First-principles data

Formula & Symmetry & Case & Functional & Remark & Defect formation enthalpy ΔH$_f$ [eV] \\
\hline
TiAu$_2$Zn$_2$ & Cmcm, no. 63 & $\mathrm{Ti_{Au}}^{0}$ (next to 2 Au, 2 Ti and 8 Zn), 30-atom cell, from the pure elements & MS0 & doubtful: it includes the strain energy of another functional's geometry & 0.73 \\